AlVIr$_2$ (space group P4/mmm, No. 123) was studied in r2SCAN, where its logarithmic volume derivative of the magnetic moment equals 3.68 and its modulus of hydrostatic compression equals 261 GPa.

tetragonal spinel Rh$_2$CuO$_4$ was studied in r2SCAN, where its logarithmic volume derivative of the magnetic moment equals -0.01 and its modulus of hydrostatic compression equals 163 GPa.

Within r2SCAN, RuFeMg$_2$As$_2$ (space group C2/m, No. 12) is found to have a logarithmic volume derivative of the magnetic moment of 0.61 and a modulus of hydrostatic compression of 99.1 GPa.

Within r2SCAN+U, RuCrO4 (space group Cmmm) is found to have a logarithmic volume derivative of the magnetic moment of 1.20 and a modulus of hydrostatic compression of 230 GPa.

Within r2SCAN, Al$_6$RhCo$_5$ (space group Cmmm, No. 65) is found to have a logarithmic volume derivative of the magnetic moment of 4.93 and a modulus of hydrostatic compression of 176 GPa.

TiSe (space group Pnma) was studied in r2SCAN, where its logarithmic volume derivative of the magnetic moment equals 3.40 and its modulus of hydrostatic compression equals 107 GPa.

Within r2SCAN+rVV10, V$_2$TaTe$_6$ (space group C2/m, No. 12) is found to have a logarithmic volume derivative of the magnetic moment of 0.59 and a modulus of hydrostatic compression of 32.8 GPa.

cubic Laves phase Co$_2$Zr was studied in r2SCAN, where its logarithmic volume derivative of the magnetic moment equals 1.80 and its modulus of hydrostatic compression equals 166 GPa. Measurements on Co2Zr (Fd-3m) find a bulk modulus of 153 GPa.